First-principles data

HfSeTe [R3m] was studied in LDA, where its average band velocity magnitude at EF equals 2.661 10⁵ m/s.

Within PBE, intermetallic PtCuAl2 [P3m1] (remark: doubtful) is found to have an average band velocity magnitude at EF of 6.895 10⁵ m/s.

Within r²SCAN, CsCl-type PtSc (remark: doubtful) is found to have an average band velocity magnitude at EF of 7.678 10⁵ m/s.

L12 Pd3Ti was studied in rSCAN, where its average band velocity magnitude at EF equals 2.657 10⁵ m/s.

Within PBE, B2 PdCu [Pm-3m] (+3% biaxial strain in the (110) plane) is found to have an average band velocity magnitude at EF of 3.887 10⁵ m/s and an energy relative to the unstrained structure of 16.07 meV per atom.

PdAg [P4/mmm] (on the lattice of PdZn) was studied in PBEsol, where its average band velocity magnitude at EF equals 4.973 10⁵ m/s, its elastic stiffness c11 equals 305.6 GPa, its elastic stiffness c12 equals 265.8 GPa, its elastic stiffness c13 equals 317.6 GPa, its elastic stiffness c33 equals 279.3 GPa and its elastic stiffness c44 equals 178.8 GPa.

Within PBEsol, intermetallic LaIn3 [Pm-3m] (+3% uniaxial deformation along [110]) (remark: doubtful) is found to have an average band velocity magnitude at EF of 5.741 10⁵ m/s.

CdAg [Pm-3m] was studied in WC (remark: doubtful), where its average band velocity magnitude at EF equals 14.61 10⁵ m/s.